Calculated properties

r2SCAN+rVV10 predicts that a regular O atom near the interface of amorphous Al2O3 on SnO(001) (6.0 Å into the amorphous Al2O3 from interface 1, total charge +1, reaction: O-H → H on another O, sought towards the channel's middle) (remark: one path at one site in one model; not checked against measurements) has an ETS − EIS of 0.59 eV. HISS gives a Si dangling bond (backed by two Si and one Ge, a centre of the Pb family) near the interface of Si0.75Ge0.25(001)/SiO2 interface with Si0.75Ge0.25 pseudomorphically strained to Si (0.9 Å into the Si0.75Ge0.25 from interface 1, total charge 0, reaction: Si-F + H2O → Si-OH + HF) (remark: one path at one site in one model; the reactants have a lower arrangement; not checked against measurements) an ETS − EIS of 0.94 eV and a reaction energy, ΔE of -0.11 eV. RPBE predicts that a regular C-O bond near the interface of SiO2 on 4H-SiC(1-100) (0.4 Å into the amorphous SiO2 from interface 1, total charge 0, reaction: C-O + H2 → C-H + H-O) (remark: one path at one site in one model; may include a change elsewhere in the stack; not checked against measurements) has an ETS − EIS of 2.30 eV, a reverse barrier of 3.86 eV and a reaction energy, ΔE of -1.56 eV. r2SCAN+rVV10 predicts that a non-defective Ga-O bond near the HfO2-on-GaN(0001) interface (0.0 Å into the GaN from interface 1, the Ga face, (0001), of GaN against HfO2, total charge 0, reaction: among the atoms of Ga-O + H2, a step that breaks O-Hf, O-Hf, Hf-O, Hf-O, Hf-H, Hf-O, O-Hf and H-H and forms O-H, O-Hf, Hf-O, O-Hf, Hf-O, Hf-O, Hf-H and Hf-O) (remark: one path at one site in one model; a more direct path may be much lower; may include a change elsewhere in the stack; the top is that of the reactants' approach, before the bond breaks; not checked against measurements) has an ETS − EIS of 0.08 eV and a reverse barrier of 0.17 eV. DFT-HSE06 gives a Si dangling bond (backed by three Si, a centre of the Pb family) near the interface of Si(001)/SiO2 interface (0.9 Å into the Si from interface 1, total charge 0, reaction: Si• + H2 → Si-H + H) (remark: one path at one site in one model; the released atom ends up bonded, not free; this method missed its lab check) an ETS − EIS of 0.51 eV. DFT-r2SCAN predicts that a germanium dangling bond back-bonded to three germanium atoms near the interface of GeO2 with Ge(001) (0.9 Å into the Ge from interface 1, total charge 0, reaction: among the atoms of Ge• + NH3, a step that breaks Ge-Ge and N-H and forms Ge-H and Ge-N) (remark: one path at one site in one model; a more direct path may be much lower; may include a change elsewhere in the stack; more than one step, with one saddle converged; not checked against measurements) has an ETS − EIS of 2.34 eV. DFT-r2SCAN predicts that O-vacancy defect near the interface between Al2SiO5 and GaN(0001) (1.1 Å into the amorphous Al2SiO5 from interface 2, the N face, (000-1), of GaN against Al2SiO5, total charge 0, reaction: among the atoms of the O vacancy + H2, a step that breaks Al-Si and H-H and forms Al-H, Al-H, Al-H, O-Si and Si-H) (remark: one path at one site in one model; a more direct path may be much lower; not checked against measurements) has an ETS − EIS of 1.83 eV and a reverse barrier of 2.03 eV. DFT-r2SCAN predicts that a Ga dangling bond (backed by three As) near the interface of HfO2 on GaAs(110) (1.0 Å into the GaAs from interface 2, the lower (110) face of GaAs against HfO2, total charge 0, reaction: Ga• + HCl → Ga-Cl + H) (remark: one path at one site in one model; the released atom ends up bonded, not free; not checked against measurements) has an ETS − EIS of 0.18 eV, a reverse barrier of 1.26 eV and a reaction energy, ΔE of -1.08 eV. HISS predicts that an ordinary near-interface O atom in the a-Al2O3/ZnO(11-20) system (5.3 Å into the amorphous Al2O3 from interface 2, total charge +1, reaction: among the atoms of O-H, a step that breaks O-Al, Al-O, Al-O, Al-O and O-H and forms O-H, Al-O, Al-O, Al-O, Al-O and Al-O) (remark: one path at one site in one model; a more direct path may be much lower; HSE06 and r2SCAN have different tops; not checked against measurements) has an ETS − EIS of 1.48 eV and a reverse barrier of 0.14 eV. r2SCAN+rVV10 predicts that a Ga DB (Sb_2O back-bonded) near Al2O3/GaSb(001) with Ga termination (0.2 Å into the GaSb from interface 1, the upper cation-terminated (001) face of GaSb against Al2O3, total charge 0, reaction: Ga• + HF → Ga-F + H) (remark: one path at one site in one model; the released atom ends up bonded, not free; an end point may not be fully relaxed; the climb out of an intermediate well exceeds this barrier; a higher saddle may be missing; more than one step, with one saddle converged; the path dips below its start; the reactants have a lower arrangement; not checked against measurements) has an ETS − EIS of 0.74 eV. HISS gives an As dangling bond, one As, one Ga and one In backbond, near the Al2O3/In0.5Ga0.5As(001) interface with As-terminated In0.5Ga0.5As (1.4 Å into the In0.5Ga0.5As from interface 2, the lower As-terminated (001) face of In0.5Ga0.5As against Al2O3, total charge 0, reaction: among the atoms of As• + H2S, a step that forms As-S) (remark: one path at one site in one model; a more direct path may be much lower; the start was held apart, and is no minimum; a doubtful saddle; no saddle lies above both ends; not checked against measurements) an ETS − EIS of 0.00 eV. HISS gives an ordinary Si-O bond near the interface of HfSiO4 with Si(001) (0.1 Å into the Si from interface 1, the upper (001) face of Si against HfSiO4, total charge 0, reaction: among the atoms of Si-O + H2O, a step that breaks O-H and forms Si-O and O-H) (remark: one path at one site in one model; a more direct path may be much lower; not checked against measurements) an ETS − EIS of 1.65 eV and a reverse barrier of 0.39 eV. DFT-r2SCAN predicts that Si_2O≡Si dangling bond near the Si(001)/Al2O3 interface (0.6 Å into the Si from interface 2, the lower (001) face of Si against Al2O3, total charge 0, reaction: Si• + HCl → Si-Cl + H) (remark: one path at one site in one model; the released atom ends up bonded, not free; an end point may not be fully relaxed; the climb out of an intermediate well exceeds this barrier; more than one step, with one saddle converged; the path dips below its start; not checked against measurements) has an ETS − EIS of 0.17 eV. RPBE predicts that an oxygen vacancy near the a-SiO2/β-Ga2O3(-201) interface (1.7 Å into the β-Ga2O3 from interface 1, total charge 0, reaction: the O vacancy + H2 → 2 H on its cations) (remark: one path at one site in one model; the start was held apart, and is no minimum; not checked against measurements) has an ETS − EIS of 1.00 eV and a reaction energy, ΔE of -0.64 eV. DFT-r2SCAN gives a Ge_2Si≡Ge• centre near the interface of SiO2 on relaxed Si0.25Ge0.75(001) (0.5 Å into the Si0.25Ge0.75 from interface 2, total charge 0, reaction: Ge• + HCl → Ge-Cl + H) (remark: one path at one site in one model; a route with other bond changes is lower; not checked against measurements) an ETS − EIS of 1.23 eV and a reverse barrier of 0.06 eV. HISS predicts that an O vacancy near the interface of monoclinic HfO2(001) on amorphous SiO2 (0.5 Å into the monoclinic HfO2 from interface 2, total charge +2, reaction: H in the O vacancy + H on a nearby anion → the vacancy + H2) (remark: one path at one site in one model; an end point may not be fully relaxed; more than one step, with one saddle converged; the path dips below its start; not checked against measurements) has an ETS − EIS of 0.32 eV. RPBE gives Ge_2O≡Ge dangling bond near the Ge(001)/HfO2 interface (0.4 Å into the Ge from interface 2, the lower (001) face of Ge against HfO2, total charge 0, reaction: Ge-H + H2O → Ge-OH + H2) (remark: one path at one site in one model; an end point may not be fully relaxed; may include a change elsewhere in the stack; more than one step, with one saddle converged; the path dips below its start; no saddle lies above both ends; not checked against measurements) an ETS − EIS of 0.00 eV. DFT-r2SCAN gives a regular As-As bond near the Al2O3/As-terminated GaAs(001) interface (1.0 Å into the GaAs from interface 1, the upper As-terminated (001) face of GaAs against Al2O3, total charge +1, reaction: among the atoms of As-H-As, a step that breaks As-As and As-H and forms As-As and As-H) (remark: one path at one site in one model; a more direct path may be much lower; not checked against measurements) an ETS − EIS of 0.66 eV and a reverse barrier of 0.94 eV. DFT-r2SCAN gives an O vacancy near the interface of SiO2 on the polar faces of Al0.25Ga0.75N (1.1 Å into the amorphous SiO2 from interface 2, the N face, (000-1), of Al0.25Ga0.75N against SiO2, total charge 0, reaction: Si-Si + a free H atom → Si• + H-Si, or a bridge of H) (remark: one path at one site in one model; not checked against measurements) an ETS − EIS of 0.39 eV, a reverse barrier of 1.62 eV and a reaction energy, ΔE of -1.24 eV. DFT-HSE06 predicts that V_N near the SiO2/GaN interface on the polar faces of GaN (0.7 Å into the GaN from interface 2, the N face, (000-1), of GaN against SiO2, total charge +2, reaction: H in the N vacancy → the vacancy + H on a nearby anion) (remark: one path at one site in one model; may include a change elsewhere in the stack; not checked against measurements) has an ETS − EIS of 1.47 eV, a reverse barrier of 1.97 eV and a reaction energy, ΔE of -0.49 eV. HISS predicts that a Si dangling bond backed by two Si and one Ge near the interface of the HfO2/SiO2 stack on Si0.75Ge0.25(001) strained to Si (0.4 Å into the Si0.75Ge0.25 from interface 1, the upper (001) face of Si0.75Ge0.25 against SiO2, total charge 0, reaction: Si-H + H2O → Si-OH + H2) (remark: one path at one site in one model; the molecule starts bonded to another atom; not checked against measurements) has an ETS − EIS of 3.25 eV. RPBE predicts that oxygen vacancy near the Si4O5N2/Si(001) interface (4.7 Å into the amorphous Si4O5N2 from interface 1, total charge 0, reaction: among the atoms of Si-Si + HF, a step that breaks F-H and forms Si-H and Si-F) (remark: one path at one site in one model; a more direct path may be much lower; the start is hardly a minimum; may include a change elsewhere in the stack; the reactants have a lower arrangement; no saddle lies above both ends; not checked against measurements) has an ETS − EIS of 0.00 eV. DFT-HSE06 gives a near-interface Ge dangling bond with two Si and one Ge back-bonds at SiO2 on strain-relaxed Si0.5Ge0.5(001) (0.9 Å into the Si0.5Ge0.5 from interface 1, total charge 0, reaction: Ge-H → H in one of that atom's back bonds) (remark: one path at one site in one model; this method missed its lab check) an ETS − EIS of 1.63 eV. HISS gives a regular Si-O bond near the interface of amorphous La2O3 on amorphous SiO2 (2.7 Å into the amorphous SiO2 from interface 1, total charge 0, reaction: among the atoms of Si-O + HF, a step that breaks La-F, La-O, La-O, La-O, La-F, O-Si and O-H and forms La-O, La-O, La-O, La-O, La-H, O-H and Si-F) (remark: one path at one site in one model; a more direct path may be much lower; may include a change elsewhere in the stack; the top is that of the reactants' approach, before the bond breaks; not checked against measurements) an ETS − EIS of 0.98 eV and a reverse barrier of 0.48 eV.